Simulation summary

- Co [P63/mmc], free-standing 1.84 nm thick (11-20) film, 15 atomic layers, 300 K, current along [0001], by projection on atomic spheres: PBEsol (remark: a lower magnetic state may have been missed) proportion of the total ballistic conductance G<sub>bal</sub> in atomic plane 7, counting from the top 7.2 %, proportion of the total ballistic conductance G<sub>bal</sub> in atomic plane 8, counting from the top 7.3 %, proportion of the total ballistic conductance G<sub>bal</sub> in atomic plane 9, counting from the top 7.2 %, proportion of the total ballistic conductance G<sub>bal</sub> in atomic plane 10, counting from the top 7.3 %, proportion of the total ballistic conductance G<sub>bal</sub> in atomic plane 11, counting from the top 6.7 %, proportion of the total ballistic conductance G<sub>bal</sub> in atomic plane 12, counting from the top 6.7 %